Simulation summary

Q: What does HSE06 on r2SCAN geometries give for Cr substituting for Si at the Si core of a 90° Shockley partial in silicon carbide (space group F-43m) (Burgers vector 1/6⟨112⟩, line along ⟨110⟩, glide plane (111), core structure: glide set, with the double-period reconstruction, one defect per 12.3 Å of line) (remark: the same calculation in r2SCAN missed its lab check in Si)?
A: The Eb to the dislocation (Eb > 0 attractive), EF − E_VBM = 0.64 eV is 1.66 eV and the Eb to the dislocation (Eb > 0 attractive), EF − E_VBM = 2.23 eV is 1.15 eV.

Task: estimate the HSE06 on r2SCAN geometries result for Be on Si's site at the 90° Shockley partial in Si (space group Fd-3m) (Burgers vector 1/6⟨112⟩, line along ⟨110⟩, glide plane (111), core structure: glide set, with the double-period reconstruction, one defect per 15.4 Å of line) (remark: the same calculation in r2SCAN missed its lab check).
Answer: Eb to the dislocation (Eb > 0 attractive), EF − E_VBM = 0.09 eV 0.93 eV and Eb to the dislocation (Eb > 0 attractive), EF − E_VBM = 0.97 eV 0.30 eV